Calculated properties

Compound; Symmetry; Theory; Cell volume per atom [Å^3/atom]
Pt₄Au₅P; C2/m; r2SCAN; 16.5